Calculated properties

| compound | case | functional | remark | uncorrected ΔEox (stoichiometric → oxidised interface, vs. O₂ at 0 K) [eV per O added] |
|---|---|---|---|---|
| a shorted capacitor of polar (Pca21) Hf0.5Zr0.5O2 (001) between RuAl(110) electrodes | 8 cation planes thick, ordered alloy, CsCl-type RuAl strained to fit the film, abrupt single-domain model, polarization counted from cubic fluorite, with 1 O added for each outermost cation at its top interface, polarized toward the top interface | LDA on r²SCAN+rVV10 geometries | not checked against measurements; includes any change in the interface's reconstruction | -4.07 |
| a shorted capacitor of polar (Pca21) ZrO2 (001) between Mo(110) electrodes | 8 cation planes thick, bcc Mo strained to fit the film, abrupt single-domain model, polarization counted from cubic fluorite, with 1 O added for each outermost cation at its top interface, polarized toward the top interface | PBEsol with a finer k-mesh on r²SCAN+rVV10 geometries | not checked against measurements; an energy is sensitive to the k-mesh; includes any change in the interface's reconstruction | -4.03 |
| shorted parallel-plate capacitor made of (0001)-oriented WZ Al₀.₆₇Sc₀.₃₃N and (111)-oriented, titanium-terminated TiN electrodes | 8 cation planes thick, ordered alloy with zigzag chains of the rarer cation, rock-salt TiN strained to fit the film, single domain, with 1/3 O added for each outermost cation at its top interface, polarized away from the top interface | PBEsol with a finer k-mesh on r²SCAN+rVV10 geometries | not checked against measurements; the electrode is strained by up to 5.6%; an interface reacted; includes any change in the interface's reconstruction | -4.15 |